First-principles data

We ran scalar-relativistic r²SCAN on the isolated neutral H–Si diatomic system (lowest electronic state found, classical scattering by the repulsive part of the potential, by centre-of-mass energy) (remark: not checked against measurements) and found that its momentum transfer cross-section σ_mt at a collision energy of 100 eV is 0.697 Å², its momentum transfer cross-section σ_mt at a collision energy of 300 eV is 0.246 Å² and its momentum transfer cross-section σ_mt at a collision energy of 1000 eV is 0.0682 Å².